- clean (0001) surface of ruthenium, (cyclopentadienyl)tris(dimethylamido)hafnium adsorbed on a full inhibitor layer of octylphosphonic acid (bound by OctPO3H2 → PC8H18O3* + ½ H2; 5.7 per nm²), surface cell area 1.57 nm²: transition-state theory on optB88-vdW//r2SCAN+rVV10 (remark: not checked against measurements; with estimated vibrations) log10[k_des,mol (s⁻¹)] at 150 °C 12.2
- amino-functionalized HfO2(001) (monoclinic phase, μ-NH2 coverage 3.8/nm², μ-OH coverage 3.8/nm²), reaction N-H* + Ru(EtCp)2 → N-Ru(EtCp)* + EtCpH (Ru(EtCp)2 = bis(ethylcyclopentadienyl)ruthenium), surface cell area 1.06 nm²: ωB97M-V//r2SCAN+rVV10 (remark: not checked against measurements; the slab has a lower form) reaction energy before product desorption, relative to the separated reactants 0.93 eV, reaction energy to the fully separated products, referenced to the separated reactants 1.81 eV, by-product desorption energy 0.88 eV
- clean (110) surface of tungsten, reaction Hf(NO3)4 → HfN4O12* (with its ring open) at a full inhibitor layer of acetic acid (bound by AcOH → C2H3O2* + ½ H2; 7.4 per nm²), 1.48 nm² supercell, gas pressure 10 Pa: transition-state theory on optB88-vdW//r2SCAN+rVV10 (remark: not checked against measurements; from a constrained structure, not a true saddle; its electronic state is in doubt; other bonds change too; the adsorbed precursor is ionized, so this holds only at about one per cell; the inhibitors move aside, over an unknown barrier; the top may be a constrained point on the way into the layer; with estimated vibrations) common logarithm of the net per-site reaction rate in s⁻¹ at 150 °C, competition from other reactions ignored -10.0, common logarithm of the net per-site reaction rate in s⁻¹ at 250 °C, competition from other reactions ignored -8.7, common logarithm of the net per-site reaction rate in s⁻¹ at 350 °C, competition from other reactions ignored -7.7
- amorphous SiO2 with 4.1 OH per nm², MoCl5 adsorbed on a full inhibitor layer of (dimethylamino)dimethyl(3,3,3-trifluoropropyl)silane (bound by SiMe2(C2H4CF3)(NMe2) + H* → SiC5H10F3* + C2H7N; 2.1 per nm²), less one molecule per cell,, 1.45 nm² cell, gas at 10 Pa: transition-state theory on optB88-vdW//r2SCAN+rVV10 (remark: not checked against measurements; one patch of a glass that a learned potential made; the slab has a lower form; with estimated vibrations) log10 of the fractional coverage of physisorbed or chemisorbed intact molecules in equilibrium with the gas at 400 °C, not counting reactions -6.0
- clean (111) surface of copper, reaction AlH3(NMe3) → AlH3* + NMe3* (AlH3(NMe3) = trihydrido(trimethylamine)aluminium) at a full inhibitor layer of butanethiol (bound by BuSH → C4H9S* + ½ H2; 6.1 per nm²), less one molecule per cell,, 1.48 nm² supercell, gas pressure 10 Pa: transition-state theory on r2SCAN+rVV10 (remark: not checked against measurements; a higher saddle may lie on the way; from a constrained structure, not a true saddle; the top may be a constrained point on the way into the layer; with estimated vibrations) log10 of the prefactor of the reaction from the adsorbed state in s⁻¹ at 250 °C 12.1, log10[k(250 °C)/s⁻¹] for the adsorbed precursor state reacting 9.3
- bare TiN(100) surface, reaction CHO2* + H2 → HCOOH + H* at a full inhibitor layer of HCOOH (bound by HCOOH → CHO2* + ½ H2; 5.6 per nm²), surface cell area 1.78 nm²: r2SCAN+rVV10 d_TS(H–O) of the bond formed in the reaction 1.05 Å, H-H distance at the transition state, for a bond that the reaction breaks 1.30 Å, O-Ti interatomic distance at the TS geometry (shorter of two bonds broken in the reaction) 2.17 Å, longer of the two scissile O–Ti bond lengths in the TS geometry 3.47 Å, lower bound on the imaginary frequency along the reaction coordinate at the transition state 150 cm-1, zero-point correction to the activation energy measured from the separated reactants 0.14 eV